First-principles data

SiTe [Cmc21] / r²SCAN+rVV10 / cell volume per atom 28.7 Å^3/atom
barium lead fluoride (BaPbF6) [R-3m, No. 166] / HSE06 / magnetic moment per atom 0.00 μB/atom